Computed values

| Crystal | Symmetry | System | Functional | Remark | Result |
|---|---|---|---|---|---|
| Zr2Co2NiPd | C2/m | - | HSE06 hybrid DFT | without LO-TO splitting | maximum zone-center phonon frequency (no LO-TO splitting) 337 1/cm |
| Al4NP3 | Amm2 | lattice fixed to that of Ga4NP3 | HSE06 hybrid DFT | - | calculated energy gap 0.49 eV |